DFT results

tetragonal CsKPdH2 (I4mm); r²SCAN; electron mass (in the ab plane) 0.38 m_e; electron mass (along c) 0.63 m_e